First-principles data

Task: estimate the PBEsol result for As4BaMg2Sr3 [Cm, no. 8] (+1.5% axial strain along [001] at fixed cross-section) (remark: doubtful).
Answer: static dielectric constant ε_0 16

Q: What does r2SCAN+D3(BJ)-ATM give for Bi3In5P2 [I-4m2, no. 119]?
A: The heat of formation is -0.1 eV per atom.